{"compound": "wurtzite zinc oxide", "space_group": "P6_3mc", "method": "SCAN", "threshold energy for strong absorption (10 per micrometer) [eV]": 2.739, "optical reflectance for 589 nm light [%]": 11.79, "n at 589 nm": 1.994, "imaginary part of the refractive index at 589 nm": 0.279, "n at 193 nm": 2.073, "imaginary part of the refractive index at 193 nm": 0.449, "experiment": "refractive index 2.029 (at 589 nm)"}
{"compound": "Zr2Lu2O7 pyrochlore", "method": "HSE06", "threshold energy for strong absorption (10 per micrometer) [eV]": 5.896, "optical reflectance for 589 nm light [%]": 12.04, "n at 589 nm": 2.062, "imaginary part of the refractive index at 589 nm": 0.000, "n at 193 nm": 2.653, "imaginary part of the refractive index at 193 nm": 0.325}
{"compound": "Ag3TeSe3F", "space_group": "R3m", "method": "M06-HF", "threshold energy for strong absorption (10 per micrometer) [eV]": 7.004, "optical reflectance for 589 nm light [%]": 10.90, "n at 589 nm": 1.986, "imaginary part of the refractive index at 589 nm": 0.000, "n at 193 nm": 2.521, "imaginary part of the refractive index at 193 nm": 0.000}
{"compound": "Mg4SnS3Te2", "space_group": "Cm", "method": "HSE03", "threshold energy for strong absorption (10 per micrometer) [eV]": 2.250, "optical reflectance for 589 nm light [%]": 33.50, "n at 589 nm": 3.744, "imaginary part of the refractive index at 589 nm": 0.120, "n at 193 nm": 2.106, "imaginary part of the refractive index at 193 nm": 2.196}